Simulation summary

Q: What does transition-state theory on r2SCAN-D4//ωB97M-V give for the gas-phase reaction La(OMe)3 + NH3 → La(NH2)(OMe)2 + MeOH (remark: not checked against measurements; the saddle lies below the separated products; the reactants first form a complex; the barrier from the reactants' complex may be much higher)?
A: The log10 of the rate per molecule in s⁻¹ under 100 Pa of the co-reactant (200 °C) is -2.1, the log10 of the rate per molecule in s⁻¹ under 100 Pa of the co-reactant (300 °C) is -0.4 and the log10 of the rate per molecule in s⁻¹ under 100 Pa of the co-reactant (400 °C) is 0.9.

Task: estimate the transition-state theory on r2SCAN-D4//PBE0-D3(BJ) result for the gas-phase reaction SiMe2(NMe2)2 + NH3 → SiMe(NH2)(NMe2)2 + CH4 (remark: not checked against measurements; the barrier from the reactants' complex may be much higher).
Answer: log10 of the rate per molecule in s⁻¹ under 100 Pa of the co-reactant (200 °C) -21.1, log10 of the rate per molecule in s⁻¹ under 100 Pa of the co-reactant (300 °C) -17.0 and log10 of the rate per molecule in s⁻¹ under 100 Pa of the co-reactant (400 °C) -14.1

Q: What does transition-state theory on ωB97M(2)//PBE0-D3(BJ) give for the gas-phase reaction SiBr4 + H2O → SiBr3(OH) + HBr (remark: not checked against measurements; the barrier from the reactants' complex may be much higher)?
A: The log10 of the rate per molecule in s⁻¹ under 100 Pa of the co-reactant (200 °C) is -6.5, the log10 of the rate per molecule in s⁻¹ under 100 Pa of the co-reactant (300 °C) is -4.8 and the log10 of the rate per molecule in s⁻¹ under 100 Pa of the co-reactant (400 °C) is -3.6.

Q: What does transition-state theory on CCSD(T)//PBE0-D3(BJ) give for the gas-phase reaction Ge(OMe)4 + HF → GeF(OMe)3 + MeOH (remark: not checked against measurements; the barrier from the reactants' complex may be much higher)?
A: The log10 of the rate per molecule in s⁻¹ under 100 Pa of the co-reactant (200 °C) is -1.2, the log10 of the rate per molecule in s⁻¹ under 100 Pa of the co-reactant (300 °C) is -0.6 and the log10 of the rate per molecule in s⁻¹ under 100 Pa of the co-reactant (400 °C) is -0.1.

Q: What does transition-state theory on r2SCAN-D4//PBE0-D3(BJ) give for the gas-phase reaction GeI4 + H2S → GeI3(SH) + HI (remark: not checked against measurements; the barrier from the reactants' complex may be much higher)?
A: The log10 of the rate per molecule in s⁻¹ under 100 Pa of the co-reactant (200 °C) is -9.5, the log10 of the rate per molecule in s⁻¹ under 100 Pa of the co-reactant (300 °C) is -7.3 and the log10 of the rate per molecule in s⁻¹ under 100 Pa of the co-reactant (400 °C) is -5.7.

Task: estimate the transition-state theory on r2SCAN-D4//PBE0-D3(BJ) result for the gas-phase reaction ZrCp(NMe2)3 + HF → ZrF(NMe2)3 + CpH (remark: not checked against measurements; the barrier from the reactants' complex may be much higher).
Answer: log10 of the rate per molecule in s⁻¹ under 100 Pa of the co-reactant (200 °C) 1.4, log10 of the rate per molecule in s⁻¹ under 100 Pa of the co-reactant (300 °C) 1.6 and log10 of the rate per molecule in s⁻¹ under 100 Pa of the co-reactant (400 °C) 1.8

Task: estimate the transition-state theory on CCSD(T)//PBE0-D3(BJ) result for the gas-phase reaction Sb(NEtMe)3 + H2O → Sb(NEtMe)2(OH) + HNEtMe (remark: not checked against measurements; the barrier from the reactants' complex may be much higher).
Answer: log10 of the rate per molecule in s⁻¹ under 100 Pa of the co-reactant (200 °C) -1.1, log10 of the rate per molecule in s⁻¹ under 100 Pa of the co-reactant (300 °C) -0.5 and log10 of the rate per molecule in s⁻¹ under 100 Pa of the co-reactant (400 °C) -0.1

Task: estimate the transition-state theory on PBE0-D3(BJ) result for the gas-phase reaction Ru(hfac)3 + H2O → Ru(OH)(hfac)2 + Hhfac (hfac: hexafluoroacetylacetonato) (remark: not checked against measurements; the saddle lies below the separated products; a lower saddle may have been missed; the barrier from the reactants' complex may be much higher).
Answer: log10 of the rate per molecule in s⁻¹ under 100 Pa of the co-reactant (200 °C) -9.4, log10 of the rate per molecule in s⁻¹ under 100 Pa of the co-reactant (300 °C) -7.3 and log10 of the rate per molecule in s⁻¹ under 100 Pa of the co-reactant (400 °C) -5.8

Q: What does transition-state theory on CCSD(T)//PBE0-D3(BJ) give for the gas-phase reaction GeH4 + H2O → GeH3(OH) + H2 (remark: not checked against measurements; the barrier from the reactants' complex may be much higher)?
A: The log10 of the rate per molecule in s⁻¹ under 100 Pa of the co-reactant (200 °C) is -19.1, the log10 of the rate per molecule in s⁻¹ under 100 Pa of the co-reactant (300 °C) is -15.0 and the log10 of the rate per molecule in s⁻¹ under 100 Pa of the co-reactant (400 °C) is -12.1.

Q: What does transition-state theory on ωB97M(2)//PBE0-D3(BJ) give for the gas-phase reaction AsBr3 + H2O → AsBr2(OH) + HBr (remark: not checked against measurements; the barrier from the reactants' complex may be much higher)?
A: The log10 of the rate per molecule in s⁻¹ under 100 Pa of the co-reactant (200 °C) is -4.5, the log10 of the rate per molecule in s⁻¹ under 100 Pa of the co-reactant (300 °C) is -3.2 and the log10 of the rate per molecule in s⁻¹ under 100 Pa of the co-reactant (400 °C) is -2.3.

Task: estimate the transition-state theory on r2SCAN-D4//PBE0-D3(BJ) result for the gas-phase reaction Sn(OEt)4 + H2O → Sn(OH)(OEt)3 + EtOH (remark: not checked against measurements; the saddle lies below the separated products; the reactants first form a complex; the barrier from the reactants' complex may be much higher).
Answer: log10 of the rate per molecule in s⁻¹ under 100 Pa of the co-reactant (200 °C) 4.4, log10 of the rate per molecule in s⁻¹ under 100 Pa of the co-reactant (300 °C) 4.0 and log10 of the rate per molecule in s⁻¹ under 100 Pa of the co-reactant (400 °C) 3.7

Q: What does transition-state theory on CCSD(T)//PBE0-D3(BJ) give for the gas-phase reaction Ge(OMe)4 + NH3 → Ge(NH2)(OMe)3 + MeOH (remark: not checked against measurements; the barrier from the reactants' complex may be much higher)?
A: The log10 of the rate per molecule in s⁻¹ under 100 Pa of the co-reactant (200 °C) is -6.6, the log10 of the rate per molecule in s⁻¹ under 100 Pa of the co-reactant (300 °C) is -5.0 and the log10 of the rate per molecule in s⁻¹ under 100 Pa of the co-reactant (400 °C) is -3.9.

Q: What does transition-state theory on ωB97M(2)//PBE0-D3(BJ) give for the gas-phase reaction Zr(MeCp)2Me(OMe) + H2O → Zr(MeCp)Me(OH)(OMe) + MeCpH (remark: not checked against measurements; the barrier from the reactants' complex may be much higher)?
A: The log10 of the rate per molecule in s⁻¹ under 100 Pa of the co-reactant (200 °C) is -8.3, the log10 of the rate per molecule in s⁻¹ under 100 Pa of the co-reactant (300 °C) is -6.5 and the log10 of the rate per molecule in s⁻¹ under 100 Pa of the co-reactant (400 °C) is -5.2.

Q: What does transition-state theory on PBE0-D3(BJ) give for the gas-phase reaction Co(MeCp)(cod) + H2 → CoH(cod) + MeCpH (cod: 1,5-cyclooctadiene) (remark: not checked against measurements; the products need a change of spin; oxidative addition wasn't searched)?
A: The log10 of the rate per molecule in s⁻¹ under 100 Pa of the co-reactant (200 °C) is -17.4, the log10 of the rate per molecule in s⁻¹ under 100 Pa of the co-reactant (300 °C) is -13.6 and the log10 of the rate per molecule in s⁻¹ under 100 Pa of the co-reactant (400 °C) is -10.9.

Task: estimate the transition-state theory on r2SCAN-D4//PBE0-D3(BJ) result for the gas-phase reaction Ti(OtBu)4 + H2 → TiH(OtBu)3 + tBuOH (remark: not checked against measurements; the saddle lies below the separated products).
Answer: log10 of the rate per molecule in s⁻¹ under 100 Pa of the co-reactant (200 °C) -12.5, log10 of the rate per molecule in s⁻¹ under 100 Pa of the co-reactant (300 °C) -9.7 and log10 of the rate per molecule in s⁻¹ under 100 Pa of the co-reactant (400 °C) -7.7

Q: What does transition-state theory on ωB97M(2)//PBE0-D3(BJ) give for the gas-phase reaction SiH2Br2 + H2O → SiHBr2(OH) + H2 (remark: not checked against measurements; the barrier from the reactants' complex may be much higher)?
A: The log10 of the rate per molecule in s⁻¹ under 100 Pa of the co-reactant (200 °C) is -13.0, the log10 of the rate per molecule in s⁻¹ under 100 Pa of the co-reactant (300 °C) is -10.3 and the log10 of the rate per molecule in s⁻¹ under 100 Pa of the co-reactant (400 °C) is -8.3.